Relaxed structures from a DFT study of these cases:
- an N dangling bond (backed by two Si and one Ga) with O in place of the N near the interface of Si3N4 on the polar faces of GaN
- an N dangling bond (backed by two Si and one Ga) near the interface of Si3N4 on the polar faces of GaN

They can include metastable forms and reference structures, such as a clean host or a free molecule. Learned potentials proposed many of the starting structures, and made any amorphous part.

A periodic cell (Ga75H20N145OSi50), relaxed in r2SCAN:
291
Lattice="11.4786 0 0 -0.4415 11.4701 0 -0.2932 -0.2245 23.9293" pbc="T T T"
H 7.233 10.326 0.026
N 10.161 1.231 0.448
N 0.036 6.628 0.542
N 9.184 4.403 0.686
N 1.687 0.438 0.847
N 6.993 1.97 0.8
N 3.84 2.716 0.836
N 0.764 3.566 0.836
N 6.132 4.983 0.757
N 2.168 8.863 0.831
N 10.54 9.64 0.782
N 4.303 11.095 0.786
N 3.059 5.781 0.863
N 8.305 7.359 0.924
N 5.265 8.084 0.89
N 7.417 10.412 1.015
Ga 8.739 2.502 1.25
Ga 10.137 7.842 1.341
Ga 9.233 10.977 1.317
Ga 0.402 1.683 1.362
Ga 5.691 3.178 1.405
Ga 10.952 4.877 1.415
Ga 4.755 6.266 1.405
Ga 1.785 7.034 1.36
Ga 0.842 10.188 1.386
Ga 6.527 0.28 1.452
Ga 3.374 0.906 1.456
Ga 2.584 4.089 1.459
Ga 7.847 5.564 1.452
Ga 3.918 9.343 1.493
Ga 7 8.62 1.553
N 0.355 1.753 3.34
N 8.796 2.516 3.269
N 10.968 4.844 3.336
N 1.693 7.102 3.347
N 10.108 7.858 3.305
N 9.221 10.95 3.297
N 6.532 0.21 3.405
N 3.474 0.961 3.409
N 5.653 3.274 3.367
N 2.571 4.014 3.405
N 7.876 5.561 3.375
N 4.816 6.33 3.378
N 3.909 9.378 3.412
N 0.815 10.136 3.362
N 7.003 8.626 3.458
Ga 1.681 0.463 3.987
Ga 10.089 1.25 3.991
Ga 7.013 2.011 3.957
Ga 3.902 2.749 4.027
Ga 0.803 3.523 3.994
Ga 9.211 4.279 3.979
Ga 6.103 5.044 4.015
Ga 3.025 5.82 3.975
Ga -0.052 6.614 4.011
Ga 8.353 7.348 4.008
Ga 2.122 8.873 4.017
Ga 10.53 9.658 3.971
Ga 7.456 10.44 4.003
Ga 5.231 8.096 4.051
Ga 4.343 11.171 4.057
N 7.007 2.009 5.929
N 9.214 4.292 5.931
N 3.02 5.827 5.941
N 8.345 7.366 5.949
N 10.529 9.665 5.932
N 1.687 0.477 5.966
N 10.089 1.245 5.956
N 3.903 2.765 5.982
N 0.808 3.531 5.951
N 6.115 5.056 5.958
N -0.067 6.601 5.959
N 5.227 8.118 5.984
N 2.13 8.894 5.966
N 7.455 10.435 5.957
N 4.343 11.182 6.005
Ga 6.565 0.234 6.595
Ga 3.446 0.99 6.621
Ga 0.374 1.756 6.616
Ga 8.758 2.514 6.591
Ga 5.678 3.268 6.59
Ga 2.574 4.048 6.593
Ga 10.977 4.809 6.591
Ga 7.888 5.576 6.557
Ga 4.782 6.325 6.592
Ga 1.71 7.105 6.592
Ga 10.102 7.896 6.599
Ga 7.006 8.644 6.571
Ga 3.894 9.389 6.605
Ga 0.807 10.166 6.613
Ga 9.218 10.93 6.606
N 8.746 2.522 8.547
N 5.674 3.273 8.544
N 10.989 4.814 8.543
N 7.887 5.598 8.49
N 4.782 6.328 8.534
N 1.713 7.118 8.534
N 10.11 7.928 8.549
N 6.999 8.654 8.512
N 3.89 9.385 8.546
N 6.555 0.227 8.56
N 3.446 1 8.595
N 0.38 1.759 8.592
N 2.572 4.052 8.553
N 0.816 10.168 8.587
N 9.222 10.934 8.565
Ga 9.2 4.328 9.133
Ga 6.132 5.068 9.143
Ga -0.056 6.624 9.144
Ga 8.336 7.383 9.125
Ga 5.238 8.117 9.141
Ga 4.336 11.159 9.145
Ga 1.68 0.464 9.245
Ga 10.077 1.254 9.196
Ga 6.983 2.01 9.22
Ga 3.907 2.81 9.195
Ga 0.83 3.545 9.246
Ga 3.012 5.835 9.197
Ga 2.136 8.883 9.229
Ga 7.452 10.421 9.18
Ga 10.545 9.698 9.285
N 8.35 7.416 11.04
N 10.057 1.269 11.133
N 9.186 4.366 11.054
N 6.141 5.068 11.068
N 3.005 5.832 11.134
N -0.06 6.656 11.063
N 5.252 8.112 11.073
N 7.444 10.425 11.136
N 4.288 11.127 11.108
N 6.964 1.991 11.203
N 3.909 2.814 11.178
N 0.825 3.554 11.241
N 2.154 8.862 11.185
N 1.705 0.451 11.263
N 10.565 9.766 11.318
Ga 3.487 1.014 11.553
Ga 6.495 0.164 11.743
Ga 8.76 2.59 11.71
Ga 10.947 4.891 11.668
Ga 7.862 5.661 11.721
Ga 4.795 6.317 11.699
Ga 10.096 7.92 11.746
Ga 7.008 8.627 11.715
Ga 5.698 3.336 11.828
Ga 1.677 7.072 11.822
Ga 3.935 9.314 11.785
Ga 0.333 1.751 11.857
Ga 9.137 11.02 11.863
Ga 2.592 4.099 11.95
Ga 0.93 10.111 12.029
H 0.217 1.502 13.385
N 5.672 11.105 13.523
N 8.957 2.942 13.552
N 10.774 5.199 13.596
N 8.077 5.807 13.627
N 4.923 6.256 13.585
N 10.008 7.836 13.643
N 7.01 8.346 13.617
H 4.429 1.529 13.663
O 5.617 3.612 13.655
N 1.397 7.137 13.74
N 2.946 4.315 13.8
N 4.038 8.748 13.764
N 9.041 -0.046 13.918
H -0.039 4.527 14.013
N 1.562 9.824 13.962
Si 9.103 4.568 14.088
H 4.213 9.693 14.129
Si 8.409 7.432 14.159
Si 5.486 7.699 14.201
Si 4.604 4.736 14.28
Si -0.219 6.829 14.272
H 0.436 2.64 14.446
Si 5.482 0.914 14.546
Si 2.385 8.335 14.489
H 9.364 10.957 14.46
Si 6.999 10.999 14.581
Si 8.753 1.685 14.674
N 7.141 1.269 15.112
N 0.548 3.369 15.155
Si 2.192 3.873 15.252
Si 0.878 10.582 15.265
N 1.492 0.787 15.511
N 10.655 10.612 15.69
N 3.384 2.667 15.807
N 9.184 4.321 15.752
N 4.6 0.266 15.946
N 10.034 1.807 15.891
N 5.696 7.642 15.912
N 8.481 7.829 15.874
N 4.706 4.805 16.04
N -0.375 6.766 16.023
N 6.637 10.134 15.989
Si 10.588 3.431 16.156
N 2.808 8.032 16.175
Si -0.15 0.784 16.275
Si 3 1.126 16.295
H 9.039 5.109 16.369
N 1.96 5.211 16.405
Si 7.054 8.539 16.481
Si 4.563 3.296 16.908
Si 9.822 7.56 16.909
Si 4.376 7.881 16.916
N 1.292 10.013 16.906
H 6.396 1.952 17.004
Si 5.279 10.775 16.976
Si 3.469 5.342 17.184
Si 0.507 5.711 17.153
Si -0.363 10.181 17.312
N 11.059 4.172 17.604
Si 2.514 9.138 17.613
N 4.266 9.498 17.602
N 5.691 2.283 17.667
H 6.814 6.029 17.849
N 2.583 1.315 17.936
N -0.162 0.301 18.003
N 10.316 8.892 17.955
N 9.403 6.412 18.098
N 4.071 6.645 18.099
N 6.861 0.076 18.192
N 3.537 3.944 18.162
N 7.103 8.719 18.188
H 2.004 0.595 18.341
N 0.61 6.71 18.591
H 8.732 2.112 18.663
Si 7.933 5.97 18.802
Si 2.69 2.704 18.921
Si 7.383 10.32 18.902
Si 10.059 3.856 19.046
Si 5.912 1.247 19.139
N 9.631 2.177 19.133
N 8.357 4.401 19.332
N 2.101 8.82 19.346
Si 10.356 0.661 19.428
Si 10.573 6.48 19.378
N 8.985 10.64 19.523
Si 6.504 8.087 19.746
Si 10.12 9.267 19.658
Si 4.279 6.242 19.823
Si 1.61 7.235 19.942
N 4.979 -0.094 19.955
N 1.314 3.003 19.956
N 3.82 2.271 20.116
N 10.93 4.941 20.075
N 5.433 4.875 20.167
N 6.403 2.451 20.349
N 2.569 5.823 20.269
N 7.505 6.825 20.268
N 9.908 7.741 20.328
N 4.894 7.886 20.287
N 6.64 9.72 20.336
Si 7.119 4.013 20.432
N 2.144 0.293 20.516
Si 1.13 4.624 20.607
N -0.025 9.865 20.617
Si 1.72 10.038 20.594
Si 4.901 3.341 20.748
Si 3.778 0.715 20.796
Si 4.783 9.71 20.811
N 10.992 0.919 21.139
Si 1.136 1.579 21.05
H -0.384 10.683 21.127
Si 8.703 7.346 21.48
H 0.179 8.21 21.524
N 0.715 7.343 21.565
N 3.141 9.854 21.688
Si 7.265 10.068 21.93
N 8.369 0.262 22.156
N 7.367 4.276 22.172
N 0.779 4.81 22.32
N 8.213 8.721 22.332
N 4.522 3.617 22.408
N 9.554 6.004 22.368
N 5.532 10.126 22.418
H 7.567 0.803 22.501
N 4.08 0.923 22.473
Si 9.807 1.244 22.501
N 1.677 2.284 22.537
N 10.123 3.018 22.523
H 5.501 6.107 22.553
Si -0.155 6.219 22.648
Si 8.972 4.379 22.836
Si 5.79 4.71 22.933
Si 3.43 2.392 23.043
Si 0.383 3.336 23.042
Si 4.054 10.814 22.964
H 1.935 8.639 23.738
H 10.177 9.401 23.69
H 7.958 7.298 23.843
H 5.009 7.921 23.8

A periodic cell (Ga75H20N145OSi50), relaxed in r2SCAN:
291
Lattice="11.4786 0 0 -0.4415 11.4701 0 -0.2932 -0.2245 23.9293" pbc="T T T"
H 7.245 10.301 0.024
N 10.164 1.233 0.446
N 0.036 6.63 0.547
N 9.188 4.406 0.69
N 1.689 0.433 0.843
N 6.996 1.967 0.8
N 3.842 2.715 0.844
N 0.766 3.568 0.84
N 6.136 4.982 0.77
N 2.17 8.857 0.833
N 10.541 9.636 0.784
N 4.306 11.092 0.784
N 3.061 5.777 0.867
N 8.307 7.356 0.929
N 5.268 8.079 0.896
N 7.42 10.404 1.013
Ga 8.741 2.5 1.253
Ga 10.138 7.84 1.349
Ga 9.235 10.973 1.317
Ga 6.532 0.274 1.45
Ga 0.406 1.68 1.36
Ga 5.695 3.172 1.412
Ga 10.954 4.876 1.422
Ga 4.755 6.262 1.418
Ga 1.787 7.03 1.368
Ga 0.844 10.183 1.387
Ga 3.376 0.902 1.457
Ga 2.587 4.086 1.468
Ga 7.849 5.561 1.464
Ga 3.92 9.339 1.493
Ga 7.002 8.615 1.561
N 0.358 1.741 3.338
N 8.798 2.504 3.272
N 10.97 4.832 3.342
N 10.108 7.846 3.312
N 9.222 10.937 3.297
N 6.535 0.196 3.403
N 3.476 0.947 3.407
N 5.656 3.259 3.373
N 2.573 4.001 3.41
N 7.877 5.549 3.384
N 4.817 6.316 3.388
N 1.695 7.088 3.353
N 3.912 9.363 3.413
N 0.817 10.122 3.362
N 7.004 8.612 3.465
Ga 1.683 0.449 3.989
Ga 10.093 1.236 3.992
Ga 7.014 1.995 3.962
Ga 3.903 2.733 4.031
Ga 0.805 3.508 3.999
Ga 9.213 4.266 3.984
Ga 6.104 5.029 4.024
Ga 3.026 5.805 3.986
Ga -0.05 6.601 4.018
Ga 8.353 7.335 4.019
Ga 2.124 8.86 4.022
Ga 10.532 9.646 3.976
Ga 7.458 10.427 4.008
Ga 5.231 8.082 4.06
Ga 4.346 11.156 4.058
N 7.008 1.984 5.935
N 9.216 4.272 5.936
N 10.527 9.645 5.935
N 1.688 0.454 5.961
N 10.093 1.22 5.956
N 3.903 2.74 5.982
N 0.81 3.508 5.955
N 6.116 5.029 5.966
N 3.023 5.801 5.951
N -0.065 6.58 5.965
N 8.344 7.342 5.96
N 5.227 8.092 5.994
N 2.131 8.872 5.97
N 7.454 10.412 5.961
N 4.344 11.156 6.001
Ga 6.56 0.205 6.603
Ga 3.447 0.961 6.623
Ga 0.379 1.729 6.623
Ga 8.765 2.49 6.587
Ga 5.673 3.24 6.596
Ga 2.577 4.02 6.604
Ga 10.981 4.786 6.593
Ga 7.886 5.55 6.565
Ga 4.784 6.296 6.602
Ga 1.713 7.082 6.596
Ga 10.104 7.875 6.603
Ga 7.004 8.623 6.581
Ga 3.895 9.368 6.615
Ga 0.808 10.146 6.618
Ga 9.216 10.908 6.612
N 8.76 2.494 8.54
N 10.994 4.786 8.545
N 7.88 5.562 8.503
N 1.719 7.082 8.538
N 6.996 8.624 8.525
N 6.547 0.191 8.566
N 3.445 0.96 8.578
N 0.387 1.726 8.593
N 5.666 3.232 8.551
N 2.578 4.013 8.564
N 4.789 6.282 8.55
N 10.109 7.9 8.552
N 3.892 9.351 8.555
N 0.814 10.14 8.586
N 9.212 10.905 8.573
Ga 9.207 4.298 9.131
Ga -0.053 6.597 9.142
Ga 8.335 7.351 9.124
Ga 5.234 8.076 9.145
Ga 10.087 1.223 9.198
Ga 6.998 1.975 9.186
Ga 3.894 2.741 9.22
Ga 0.833 3.509 9.247
Ga 6.131 5.015 9.155
Ga 3.013 5.794 9.205
Ga 2.132 8.854 9.223
Ga 7.442 10.394 9.196
Ga 4.316 11.135 9.185
Ga 1.701 0.435 9.276
Ga 10.545 9.676 9.286
N 8.344 7.373 11.037
N 10.062 1.238 11.136
N 9.2 4.34 11.053
N 6.146 4.977 11.116
N -0.058 6.63 11.06
N 5.245 8.032 11.081
N 4.275 11.084 11.12
N 1.702 0.415 11.24
N 7.002 1.96 11.164
N 3.899 2.743 11.184
N 0.83 3.521 11.245
N 3.007 5.793 11.151
N 2.144 8.825 11.18
N 7.422 10.394 11.169
N 10.549 9.738 11.318
Ga 6.467 0.158 11.724
Ga 8.785 2.566 11.707
Ga 5.675 3.208 11.723
Ga 10.962 4.863 11.661
Ga 7.878 5.62 11.726
Ga 4.796 6.238 11.716
Ga 10.092 7.893 11.734
Ga 6.997 8.581 11.707
Ga 1.675 7.044 11.82
Ga 3.93 9.27 11.751
Ga 3.464 0.941 11.882
Ga 0.353 1.7 11.853
Ga 2.605 4.044 11.935
Ga 9.124 10.999 11.873
Ga 0.926 10.1 12.007
H 3.572 1.044 13.442
H 0.226 1.503 13.391
N 8.994 2.95 13.546
N 6.105 0.097 13.559
N 10.795 5.203 13.59
N 8.093 5.781 13.635
N 5.046 6.045 13.608
N 10.004 7.826 13.631
N 6.982 8.267 13.593
N 1.406 7.116 13.742
N 4.065 8.645 13.741
N 2.961 4.273 13.805
N 9.02 0.009 13.943
O 5.449 3.044 13.906
H -0.014 4.538 14.007
N 1.57 9.805 13.961
Si 9.147 4.569 14.087
Si 8.409 7.42 14.15
H 4.279 9.575 14.136
Si 5.508 7.569 14.197
Si -0.215 6.835 14.267
Si 4.577 4.593 14.37
H 0.456 2.662 14.454
Si 2.385 8.325 14.484
H 9.312 10.975 14.494
Si 5.66 1.424 14.614
Si 6.954 11.213 14.627
Si 8.855 1.737 14.72
N 0.559 3.403 15.152
N 7.282 1.415 15.318
Si 2.18 3.908 15.271
Si 0.902 10.595 15.252
N 1.533 0.802 15.51
N 10.676 10.646 15.679
N 9.213 4.324 15.753
N 4.682 0.498 15.909
N 10.113 1.839 15.921
N 3.37 2.747 15.864
N 5.701 7.646 15.906
N 8.475 7.866 15.856
N 6.585 10.184 15.915
N -0.38 6.79 16.018
N 4.738 4.811 16.092
Si 10.626 3.463 16.178
N 2.81 8.038 16.173
Si -0.089 0.804 16.287
Si 3.032 1.18 16.279
H 9.038 5.108 16.368
N 1.966 5.259 16.398
Si 7.042 8.597 16.434
Si 9.809 7.584 16.899
Si 4.383 7.93 16.901
N 1.293 10.022 16.895
Si 5.276 10.878 16.916
Si 4.547 3.335 17.003
H 6.449 2.085 17.095
Si 3.464 5.39 17.2
Si 0.512 5.756 17.155
Si -0.359 10.195 17.299
N 4.252 9.585 17.52
N 11.087 4.211 17.618
Si 2.516 9.166 17.603
N 5.71 2.369 17.745
H 6.818 6.04 17.839
N 2.604 1.351 17.93
N 10.307 8.914 17.943
N -0.134 0.312 18.009
N 9.403 6.433 18.09
N 4.08 6.694 18.099
N 7.089 8.772 18.148
N 6.864 0.121 18.177
N 3.502 4.006 18.209
H 2.064 0.607 18.346
H 8.761 2.135 18.64
N 0.613 6.749 18.593
Si 7.933 5.986 18.797
Si 2.677 2.73 18.941
Si 7.38 10.36 18.883
N 9.654 2.203 19.123
Si 10.072 3.884 19.055
Si 5.927 1.27 19.163
N 8.363 4.422 19.342
N 2.118 8.849 19.339
Si 10.372 0.682 19.422
Si 10.574 6.51 19.374
N 8.987 10.67 19.508
Si 10.118 9.294 19.647
Si 6.509 8.124 19.716
Si 4.286 6.272 19.826
Si 1.613 7.267 19.947
N 4.986 -0.068 19.958
N 1.303 3.025 19.969
N 3.818 2.3 20.128
N 10.936 4.977 20.08
N 5.437 4.898 20.173
N 7.506 6.861 20.247
N 2.574 5.86 20.276
N 9.907 7.768 20.322
N 4.902 7.922 20.271
N 6.648 9.751 20.32
N 6.409 2.468 20.385
Si 7.124 4.034 20.443
N 2.15 0.318 20.512
Si 1.132 4.652 20.617
N -0.019 9.886 20.601
Si 1.726 10.062 20.586
Si 3.783 0.739 20.801
Si 4.904 3.365 20.764
Si 4.788 9.733 20.808
N 10.995 0.934 21.14
Si 1.136 1.596 21.059
H -0.38 10.699 21.118
Si 8.701 7.371 21.473
H 0.171 8.232 21.527
N 0.712 7.368 21.568
N 3.145 9.874 21.681
Si 7.268 10.092 21.92
N 8.369 0.284 22.149
N 7.37 4.303 22.181
N 0.781 4.829 22.327
N 8.213 8.744 22.325
N 4.522 3.636 22.421
N 9.553 6.026 22.367
N 5.537 10.144 22.409
H 7.568 0.823 22.499
N 4.084 0.937 22.478
Si 9.809 1.258 22.502
N 1.681 2.299 22.542
N 10.126 3.034 22.524
H 5.5 6.121 22.571
Si -0.156 6.237 22.653
Si 8.975 4.396 22.843
Si 5.792 4.723 22.949
Si 0.386 3.352 23.047
Si 4.057 10.825 22.963
Si 3.434 2.404 23.051
H 1.935 8.63 23.74
H 10.176 9.395 23.692
H 7.959 7.284 23.848
H 5.013 7.908 23.806

A periodic cell (Ga75H20N145OSi50, charge +1, net moment 1 μB), relaxed in r2SCAN:
291
Lattice="11.4786 0 0 -0.4415 11.4701 0 -0.2932 -0.2245 23.9293" pbc="T T T"
H 7.228 10.321 0.028
N 10.161 1.232 0.448
N 0.036 6.628 0.543
N 9.184 4.403 0.687
N 1.686 0.438 0.847
N 6.991 1.97 0.8
N 3.839 2.716 0.838
N 0.764 3.565 0.837
N 6.13 4.982 0.759
N 2.167 8.863 0.833
N 10.54 9.639 0.783
N 4.302 11.097 0.787
N 3.058 5.78 0.865
N 8.304 7.358 0.926
N 5.264 8.084 0.893
N 7.415 10.411 1.016
Ga 8.737 2.502 1.251
Ga 10.136 7.843 1.342
Ga 9.231 10.975 1.316
Ga 0.401 1.682 1.363
Ga 5.691 3.177 1.409
Ga 10.952 4.876 1.417
Ga 4.754 6.267 1.408
Ga 1.785 7.035 1.363
Ga 0.841 10.188 1.386
Ga 6.527 0.281 1.454
Ga 3.372 0.907 1.459
Ga 2.584 4.089 1.462
Ga 7.845 5.563 1.455
Ga 3.917 9.344 1.494
Ga 6.999 8.619 1.555
N 0.354 1.751 3.342
N 8.794 2.515 3.27
N 10.966 4.842 3.338
N 1.692 7.1 3.35
N 10.107 7.856 3.306
N 9.219 10.948 3.297
N 6.531 0.209 3.408
N 3.472 0.96 3.412
N 5.652 3.272 3.371
N 2.57 4.012 3.408
N 7.874 5.559 3.377
N 4.814 6.328 3.381
N 3.909 9.377 3.414
N 0.814 10.135 3.363
N 7.002 8.624 3.461
Ga 1.68 0.462 3.986
Ga 10.087 1.248 3.988
Ga 7.012 2.01 3.956
Ga 3.9 2.747 4.029
Ga 0.801 3.522 3.993
Ga 9.21 4.278 3.978
Ga 6.101 5.043 4.016
Ga 3.024 5.819 3.976
Ga -0.053 6.612 4.011
Ga 8.352 7.346 4.008
Ga 2.12 8.871 4.016
Ga 10.529 9.656 3.968
Ga 7.455 10.438 4.002
Ga 5.23 8.095 4.051
Ga 4.342 11.17 4.057
N 7.005 2.007 5.931
N 9.213 4.289 5.934
N 3.019 5.824 5.946
N 10.526 9.662 5.932
N 1.686 0.474 5.969
N 10.087 1.242 5.957
N 3.901 2.762 5.988
N 0.806 3.529 5.954
N 6.113 5.053 5.963
N -0.068 6.598 5.962
N 8.343 7.362 5.951
N 5.226 8.115 5.987
N 2.128 8.89 5.968
N 7.453 10.432 5.957
N 4.341 11.179 6.009
Ga 6.564 0.23 6.59
Ga 3.444 0.986 6.618
Ga 0.371 1.752 6.61
Ga 8.757 2.511 6.588
Ga 5.678 3.265 6.588
Ga 2.571 4.046 6.59
Ga 10.975 4.807 6.587
Ga 7.886 5.574 6.555
Ga 4.78 6.322 6.591
Ga 1.708 7.102 6.589
Ga 10.1 7.893 6.595
Ga 7.004 8.641 6.567
Ga 3.892 9.385 6.601
Ga 0.805 10.162 6.607
Ga 9.217 10.928 6.601
N 8.744 2.518 8.549
N 10.986 4.81 8.545
N 7.884 5.594 8.492
N 4.78 6.324 8.541
N 1.712 7.112 8.539
N 10.108 7.923 8.549
N 6.997 8.649 8.513
N 3.888 9.379 8.547
N 6.554 0.223 8.56
N 3.443 0.995 8.605
N 0.376 1.756 8.592
N 5.673 3.27 8.551
N 2.57 4.048 8.561
N 0.813 10.161 8.586
N 9.221 10.93 8.564
Ga 9.197 4.324 9.128
Ga 6.132 5.065 9.141
Ga -0.06 6.62 9.139
Ga 8.334 7.379 9.12
Ga 5.238 8.114 9.136
Ga 4.339 11.152 9.135
Ga 1.67 0.457 9.233
Ga 10.073 1.249 9.191
Ga 6.984 2.003 9.214
Ga 3.906 2.805 9.182
Ga 0.823 3.54 9.235
Ga 3.011 5.831 9.191
Ga 2.134 8.879 9.222
Ga 7.452 10.417 9.173
Ga 10.541 9.693 9.277
N 8.348 7.411 11.039
N 10.056 1.266 11.132
N 9.184 4.36 11.053
N 6.14 5.065 11.074
N 3.007 5.824 11.149
N -0.062 6.651 11.063
N 5.25 8.107 11.076
N 7.444 10.421 11.132
N 4.29 11.119 11.105
N 6.962 1.985 11.205
N 3.91 2.803 11.194
N 0.824 3.55 11.245
N 2.152 8.854 11.185
N 1.694 0.441 11.262
N 10.562 9.759 11.315
Ga 3.477 0.993 11.514
Ga 6.497 0.156 11.738
Ga 8.76 2.585 11.707
Ga 10.94 4.888 11.662
Ga 7.867 5.659 11.716
Ga 4.802 6.317 11.691
Ga 10.092 7.916 11.741
Ga 7.009 8.626 11.708
Ga 5.706 3.33 11.817
Ga 1.669 7.071 11.813
Ga 3.932 9.309 11.779
Ga 0.327 1.743 11.855
Ga 2.594 4.083 11.892
Ga 9.137 11.014 11.855
Ga 0.92 10.101 12.02
H 0.22 1.524 13.388
N 5.681 11.089 13.52
N 8.949 2.939 13.552
N 10.761 5.193 13.593
N 8.064 5.805 13.631
N 4.907 6.271 13.594
N 10.01 7.827 13.641
N 7.01 8.346 13.614
H 4.481 1.565 13.686
O 5.611 3.622 13.655
N 1.416 7.086 13.748
N 2.98 4.311 13.837
N 4.03 8.749 13.766
N 9.05 -0.053 13.915
H -0.058 4.517 14.006
N 1.537 9.785 13.963
Si 9.09 4.563 14.089
H 4.194 9.697 14.128
Si 8.409 7.429 14.161
Si 5.485 7.727 14.207
Si 4.686 4.769 14.322
Si -0.226 6.817 14.274
H 0.445 2.652 14.45
Si 5.508 0.897 14.54
Si 2.384 8.318 14.496
H 9.375 10.95 14.454
Si 7.012 10.985 14.577
Si 8.761 1.675 14.668
N 7.151 1.259 15.109
N 0.539 3.384 15.159
Si 2.151 3.901 15.323
Si 0.874 10.569 15.262
N 1.499 0.781 15.487
N 10.656 10.613 15.692
N 3.36 2.706 15.785
N 9.171 4.323 15.755
N 4.602 0.283 15.936
N 10.041 1.809 15.884
N 5.696 7.645 15.913
N 8.482 7.831 15.874
N -0.376 6.768 16.023
N 6.636 10.133 15.989
N 4.737 4.817 16.061
Si 10.571 3.435 16.166
N 2.81 8.023 16.181
Si -0.148 0.783 16.272
Si 3.005 1.125 16.263
H 9.025 5.114 16.369
N 1.966 5.239 16.42
Si 7.057 8.54 16.488
Si 4.581 3.309 16.915
Si 9.821 7.566 16.914
Si 4.38 7.892 16.922
N 1.295 10.014 16.903
H 6.407 1.957 17.003
Si 5.283 10.784 16.979
Si 3.483 5.361 17.203
Si 0.494 5.725 17.168
Si -0.359 10.184 17.316
N 11.063 4.179 17.604
Si 2.512 9.141 17.619
N 4.261 9.51 17.592
N 5.69 2.28 17.657
H 6.821 6.032 17.847
N 2.586 1.339 17.901
N -0.15 0.309 18
N 10.318 8.896 17.957
N 3.534 3.94 18.142
N 9.408 6.416 18.101
N 4.085 6.657 18.109
N 6.859 0.082 18.191
N 7.101 8.724 18.191
H 1.98 0.624 18.28
N 0.61 6.72 18.596
H 8.716 2.121 18.701
Si 7.935 5.974 18.806
Si 2.693 2.703 18.923
Si 7.383 10.327 18.904
Si 5.905 1.248 19.147
N 9.638 2.184 19.123
Si 10.06 3.862 19.052
N 8.361 4.405 19.334
N 2.103 8.824 19.346
Si 10.361 0.668 19.428
Si 10.573 6.486 19.389
N 8.988 10.649 19.515
Si 10.119 9.273 19.662
Si 4.287 6.252 19.84
Si 6.509 8.093 19.754
Si 1.612 7.24 19.949
N 4.98 -0.097 19.953
N 1.325 3.007 19.955
N 3.844 2.264 20.09
N 10.937 4.945 20.075
N 5.432 4.876 20.16
N 6.411 2.454 20.344
N 2.574 5.826 20.263
N 7.507 6.827 20.27
N 9.906 7.748 20.331
N 4.898 7.893 20.294
N 6.644 9.727 20.339
Si 7.124 4.017 20.436
N 2.147 0.302 20.496
Si 1.135 4.627 20.613
N -0.023 9.871 20.614
Si 1.722 10.045 20.591
Si 4.907 3.341 20.749
Si 3.779 0.714 20.794
Si 4.784 9.714 20.818
N 10.995 0.923 21.136
Si 1.137 1.58 21.05
H -0.382 10.687 21.127
Si 8.704 7.349 21.487
H 0.182 8.212 21.526
N 0.717 7.344 21.563
N 3.139 9.863 21.685
Si 7.266 10.075 21.935
N 8.369 0.267 22.154
N 7.366 4.279 22.173
N 0.783 4.811 22.321
N 8.212 8.725 22.334
N 4.52 3.618 22.404
N 9.556 6.005 22.367
N 5.531 10.132 22.418
H 7.569 0.808 22.504
N 4.079 0.928 22.469
Si 9.807 1.247 22.506
N 1.678 2.285 22.534
N 10.124 3.02 22.522
H 5.497 6.105 22.551
Si -0.153 6.22 22.653
Si 8.972 4.38 22.839
Si 5.788 4.71 22.938
Si 3.43 2.394 23.046
Si 0.383 3.337 23.044
Si 4.053 10.82 22.967
H 1.934 8.639 23.74
H 10.177 9.401 23.691
H 7.954 7.295 23.845
H 5.008 7.919 23.802
